Computed values

Task: estimate the DFT (r2SCAN) result for the (3,1) single Shockley-type stacking fault on (0001) in SiC in No. 186 (4H stacking, Zhdanov indices ordered towards the Si face, ε⊥ = −3%, negative for compression, with work against the corresponding constant stress counted) (remark: not checked against measurements).
Answer: planar fault energy 18.0 mJ/m²